Formula, Case, Method, Remark, Result
"F-transfer step from adsorbed BHF2 to the Mo(111) surface, BHF2* → BHF* + F*", -, RPBE//rev-vdW-DF2, not checked against measurements, reaction energy for separately adsorbed reactants and products -0.39 eV
elementary step cyclo[CH(O)CHCHCHCHCH]* + O* -> cyclo[CCH(O)CHCHCHCH]* + OH* on the Ru(10-11) surface, -, RPBE//rev-vdW-DF2, not checked against measurements, reaction energy for separately adsorbed reactants and products 0.69 eV
amorphous SiO2 with 4.1 OH/nm², "reaction [C4H12NSi]* + Ru(dmbd)(CO)3 → [C4H12NSi]Ru(dmbd)(CO)2* + CO (Ru(dmbd)(CO)3 = tricarbonyl(2,3-dimethylbutadiene)ruthenium) at a full inhibitor layer of bis(dimethylamino)dimethylsilane (bound by SiMe2(NMe2)2 + H* → SiC4H12N* + C2H7N; 2.1 per nm²), lateral cell area: 1.45 nm²", ωB97M-V//r2SCAN+rVV10, not checked against measurements; one patch of a glass that a learned potential made; the slab has a lower form, E(adsorbed products) − E(separated reactants) 0.20 eV; reaction energy from the separated reactants to the separated products 0.38 eV